First-principles data

| crystal | space group | case | theory | remark | result |
|---|---|---|---|---|---|
| TiB2 | P6/mmm | Si on Ti's site, rich limits set by the pure elements or spontaneous vacancies, ignoring other compounds | optB86b-vdW on r2SCAN geometries | not checked against measurements; may not be converged with the cell's size | dissolution energy of Si from bulk Si (Ti-rich) 6.06 eV; dissolution energy of Si from bulk Si (B-rich) 2.77 eV |
| reduced-density amorphous InGaZnO₄ (ρ = 5.24 g cm⁻³) | - | H atom (of a hydroxyl; nearest O at 0.972 and 2.15 Å; its O has In at 2.22 Å (which has 5 O), In at 2.23 Å (6 O), In at 2.41 Å (3 O)) at interstitial H (charge -1; as a hydroxyl; nearest metals In at 2.5 Å, In at 2.7 Å, Zn at 2.8 Å, In at 2.8 Å and In at 3.1 Å) | HSE06 on r2SCAN geometries | such values missed their lab check, which had only other elements; a learned potential made the glass; metals trap two of the electrons, and in HSE06 such forms are almost never as stable as charge +1; includes a lasting rearrangement of the glass | ²H C_Q 0.284 MHz; quadrupolar asymmetry 0.04 |
| SiO₂ layer on the (001) surface of germanium | - | Ge atom (bonded to 1 O at 1.80 Å, 1 Si at 2.38 Å and 2 Ge at 2.44 to 2.54 Å; 0.6 Å into the Ge from the interface) in a stack | PBEsol ΔSCF on HSE06 geometries | atoms' shifts narrowly missed their lab check; one small model of the interface | Ge 2p binding energy shift relative to the average inside the Ge layer 0.28 eV; initial-state Ge 2p core-level shift with respect to the average line position in the Ge interior -0.09 eV; final-state screening component of the Ge 2p XPS shift from the mean line in the bulk-like region of the Ge 0.37 eV |
| gaseous Sn(iPr)(NMe2) | - | name: (dimethylamido)(isopropyl)tin | binary-encounter-Bethe (BEB) theory on Hartree-Fock orbitals with an ωB97M-V threshold | not checked against measurements | maximum total EI cross section 20.4 Å²; peak position of the electron-impact ionization cross section 69 eV |
| reaction CCCC* → 2 C2* on Ni-terminated δ-Ni2Si(100) (axes b < a < c) | - | - | rev-vdW-DF2 | not checked against measurements | reaction energy for separately adsorbed reactants and products -0.23 eV |
| free-standing HfO₂ slab (parent phase: polar orthorhombic Pca21, orientation: (001), cation layers: 6) | - | polar axis along c, 3 H₂O adsorbed on each surface and 1 H⁺ transferred from the positive to the negative surface per 26 Å² cell | HSE06 on r2SCAN+rVV10 geometries | not checked against measurements; rough, as the bare film leaves this phase | E_ads(H₂O) per cell vs. the bare slab (negative = favourable) -5.735 eV |
| gaseous ScCl2 | - | name: scandium dichloride | ωB97M-V//ωB97X-D3(BJ) | - | Sc 4s component of the MO hosting the attached electron after geometry relaxation of the anion 58 %; Sc 3d component of the MO hosting the attached electron after geometry relaxation of the anion 34 %; added-electron orbital character not attributable to occupied free-atom shells (geometry-optimized anion) 9 %; rms radius of the anion orbital holding the extra electron after geometry relaxation 2.0 angstrom |
| an isolated pair of neutral He and Si atoms | - | lowest electronic state found, head-on collision, by centre-of-mass energy | scalar-relativistic MP2 | not checked against measurements | classical turning point at 1 eV 1.588 angstrom; classical turning point at 3 eV 1.253 angstrom; classical turning point at 10 eV 0.975 angstrom; classical turning point at 30 eV 0.754 angstrom; classical turning point at 100 eV 0.523 angstrom; classical turning point at 300 eV 0.3162 angstrom |
| Pbca-phase Hf₀.₅Zr₀.₅O₂:Sn (Sn on 6.25% of cation sites) containing uncompensated vacancies on 1.56% of O sites | - | zero external stress, random alloy modelled by one Hf₁₅Zr₁₅Sn₂O₆₃ SQS | PBEsol | not checked against measurements | min(a_pc, b_pc, c_pc) 4.999 angstrom; second-longest pseudocubic lattice parameter 5.072 angstrom; largest of the three pseudocubic cell lengths 5.240 angstrom |
| bare, unpassivated (001) surface of the C54 polymorph of TiSi₂ | - | surface Ti atom (bonded to H and 8 Si, and to C and Mg of the adsorbate; level with the adsorbate-free surface's top heavy atom) beside intact adsorbed MgCp2, 0.64 nm⁻² coverage | r2SCAN ΔSCF on r2SCAN+rVV10 geometries | its lab check passed, but had no case like this; the thin slab distorts; the surface is metastable, as it has a lower form; partly dissociated, with a bond stretched by over 18%; its calibration, in a metal, may not carry over | Ti 2p3/2 BE (vs. E_F, one-point calibration to experiment) 453.97 eV |
| an extra Mg atom in organosilicate glass (SiCOH) with one methyl group to three Si | - | charge +1, Fermi level at mid-gap, mean over cells' lowest sites | r2SCAN+rVV10 on r2SCAN geometries | not checked against measurements; the glass is a bond-switching model | solution energy with respect to elemental bulk Mg 0.68 eV; formation energy with μ_Mg set to the energy of an isolated Mg atom -1.13 eV |
| Gd-doped layered hexagonal GaN (8.33% of cation sites, layers held flat) | - | epitaxially strained to the (0001) plane of the wurtzite phase at 0% biaxial strain, single Ga₄₄Gd₄N₄₈ SQS | r2SCAN | not checked against measurements | lattice parameter a 3.242 angstrom; lattice parameter c 5.242 angstrom |
| tetragonal Ti₂CN | I4₁/amd | V_C–H complex, 6 Ti adjacent to H, one N atom relocated from its regular position to one of the C sites | RPBE on rescaled r2SCAN geometries | not checked against measurements; the lone vacancy reconstructs, with one N atom moved from its own site to a site of C | ZPE-uncorrected E_bind(H_i–vacancy) with attraction taken as positive 1.99 eV; E_b(H–vacancy) for interstitial H (positive = bound, incl. r²SCAN ZPE) 2.15 eV |
| SiMe2(NMe2)2 adsorbed on Co(0001), with a full layer of H in fcc hollows | - | molecular adsorption, coverage 1.19 nm⁻² | vdW-DF2 | not checked against measurements; at best metastable, as a reacted form is lower in r2SCAN+rVV10 | adsorption energy (negative if bound) -0.58 eV |
| gas-phase reaction Ag(hfac)(PF3) → Ag(hfac) + PF3 | - | hfac: hexafluoroacetylacetonato | r2SCAN-D4//PBE0-D3(BJ) | not checked against measurements | BDE at 298 K 127.5 kJ/mol |
| AlH(CH₃)₂(ads) on Al₃Ta(110) with Al termination | - | - | detailed balance with unit sticking on r2SCAN+rVV10//rev-vdW-DF2 | the same calculation in rev-vdW-DF2 missed its lab check on binding energies | desorption rate constant at 200 °C, log10(k/s⁻¹) -1.7; desorption rate constant at 300 °C, log10(k/s⁻¹) 1.8; desorption rate constant at 400 °C, log10(k/s⁻¹) 4.2 |
| substitutional C on Si sites at the (103)[010] symmetric tilt grain boundary of C11b-WSi₂ | - | 1.00 nm² per solute atom | RPBE | not checked against measurements | Rice-Wang change in work of separation per solute atom, solute at its most stable site on either fracture surface (negative if embrittling) -1.15 eV |
| fcc Cu Σ3(112)[11̄0] symmetrical tilt grain boundary with S solute | - | 0.63 nm² per solute atom | r2SCAN | only its sign was checked against measurements | Rice-Wang change in work of separation per solute atom, solute at its most stable site on either fracture surface (negative if embrittling) -2.09 eV; change in work of separation per unit area (solute at its most stable site on either fracture surface) -0.53 J m-2 |
| indium gallium oxide (amorphous, 1 In per 5 Ga) | - | In atom (bonded to 5 O and 1 H; to 6 O without the defect; 2.01 Å from the defect) at an O vacancy holding two H (charge 0; as two H on metals; the missing O was bonded to 1 In and 3 Ga; nearest metals Ga at 2.1 Å, Ga at 2.1 Å, In at 2.3 Å, Ga at 2.8 Å and In at 3.5 Å) | HSE06 on r2SCAN geometries | such values missed their lab check, which had only other elements; a learned potential made the glass | indium-115 quadrupolar coupling C_Q -148 MHz |
| ferroelectric LiNbO3 | R3c | Zn on Li's site | HSE06 | this method missed its lab check on levels | ZPL (h⁺ capture at q = 0) 4.71 eV; Franck-Condon shift d_FC for capture of a hole by a center of charge 0 0.73 eV; mean phonon energy of the q → q + 1 hole-capture transition with q = 0 81 meV; lower bound on the Huang–Rhys factor S for hole capture in charge state 0 9.1; classical nonradiative hole-trapping barrier (defect charge 0 before capture) 5.38 eV; peak photon energy emitted if hole capture by the 0 charge state is radiative 3.97 eV |
| gold in place of an tantalum atom in amorphous Ta₄N₅ | - | avg. over sites | RPBE on r2SCAN geometries | not checked against measurements; a learned potential made the glass; only 1 site gave a value; sites were chosen for an easy hop of the host's atom | jump barrier into an adjacent tantalum vacancy 0.84 eV |
| breakdown of CH₃NH already adsorbed on Hf/N-terminated HfN(100) into CH₃* and NH* | - | - | optB88-vdW//rev-vdW-DF2 | the same calculation in rev-vdW-DF2 missed its lab check; the program warned about an electronic state | forward activation barrier from the adsorbed reactant 2.06 eV |
| Al₂O₃(0001) (α phase, clean surface) | - | C atom (in C4H12NSi; bonded to 3 H and N; one of 2 alike) of reacted SiMe2(NMe2)2 (split into C4H12NSi (on Al and O) and C2H6N (on Al)), 0.73 nm⁻² coverage | PBEsol ΔSCF on r2SCAN+rVV10 geometries | its lab check passed, but had no case like this; other products may be lower | carbon 1s ionisation energy referred to the adsorbate-free surface's vacuum level after calibration against a single measured line 290.87 eV |
| neutral Li atom interacting with a neutral B atom in vacuum | - | different orbitals for different spins, lowest state found | scalar-relativistic r2SCAN | - | expectation value of the total spin-squared operator S² at r = 0.6 Å 2.02; expectation value of the total spin-squared operator S² at r = 0.7 Å 2.03; expectation value of the total spin-squared operator S² at r = 0.8 Å 2.04; expectation value of the total spin-squared operator S² at r = 0.9 Å 2.06; expectation value of the total spin-squared operator S² at r = 1 Å 2.07; expectation value of the total spin-squared operator S² at r = 1.1 Å 2.08 |
| hydrogen transfer from adsorbed Ta(NH₃)Cl₂ to the N-terminated ε-TaN(101̄1) surface to form adsorbed Ta(NH₂)Cl₂ | - | - | harmonic transition-state theory on r2SCAN+rVV10//rev-vdW-DF2 | the same calculation in rev-vdW-DF2 missed its lab check on barriers | log10 of the rate constant of the forward reaction in s⁻¹ at 200 °C 6.7; log10 of the rate constant of the forward reaction in s⁻¹ at 300 °C 7.7; log10 of the rate constant of the forward reaction in s⁻¹ at 400 °C 8.4; lg(k_rev/s⁻¹) at 300 °C, site-normalised, unit coverages -5.5 |
| wurtzite AlN co-doped with Zn (12.5% of cation sites) and Zr (12.5% of cation sites) | - | zero stress, one Al₃₆Zn₆Zr₆N₄₈ special quasirandom structure (SQS), single-domain | HSE06 | the same calculation in r2SCAN+rVV10 missed its lab check | 33 component of the piezoelectric strain tensor d 12.1 pm/V; 31 component of the piezoelectric strain tensor d -4.5 pm/V; 15 component of the piezoelectric strain tensor d -2.8 pm/V; d33,f (clamped film, along c) 8.01 pm/V |
| α-PbO2-type GeO2 | - | stress-free | HSE06 on r2SCAN+rVV10 geometries | the same calculation in r2SCAN+rVV10 missed its lab check; the α-PbO2-type cell's phonons weren't tested | E − E_rutile 115.0 meV per formula unit |
| a-InGaZnO (In:Ga:Zn = 5:1:3) | - | O atom (bonded to 2 In and 2 Zn; 3.37 Å from the defect) at an O vacancy (charge 0; the missing O was bonded to 2 In and 1 Zn; nearest metals In at 1.4 Å, In at 2.1 Å, Zn at 2.2 Å, In at 3.2 Å and Zn at 3.3 Å) | HSE06 on r2SCAN geometries | such values missed their lab check; a learned potential made the glass | C_Q(¹⁷O) 2.18 MHz |
| gas-phase dissociation CF3OCF=CF2⁻ → CF2CFO⁻ + CF3 | - | parent molecule: perfluoro(methyl vinyl ether) | ωB97M-V//ωB97X-D3(BJ) | not checked against measurements | dissociation energy D_0 0.68 eV |
| dissociation of adsorbed CH₃CC into adsorbed CH₂CC and an adsorbed H atom on Si-terminated MnP-type RhSi(011) (axes b < a < c) | - | - | r2SCAN+rVV10//rev-vdW-DF2 | the same calculation in rev-vdW-DF2 missed its lab check | forward activation barrier from the adsorbed reactant 1.96 eV |
| Rh(acac)(CO)2 adsorbed on Rh(111) precovered with 5.1 H per nm² | - | 1.57 nm² cell, acac: acetylacetonate | rev-vdW-DF2 | - | net charge of the adsorbed species by Bader analysis -0.25 e; ΔΦ_ads -0.46 eV; highest adsorbate normal-mode frequency (harmonic approximation) 3043 cm^-1 |
| MgO(111) after surface hydroxylation, with 13.1 OH/nm² in bridging positions | - | Ti atom (bonded to 4 Cl, and to O of the surface) of intact adsorbed TiCl4, 1.09 nm⁻² coverage | r2SCAN on r2SCAN+rVV10 geometries | a bond of the surface opens; less sure, as electrons probably drifted into a level that the hole pulls down | final-state partial charge on Ti from Bader analysis, including the charge of the core hole 1.85 e; increase in the adsorbate's Bader electron population with the core hole (an overestimate of the charge transfer) 0.43 |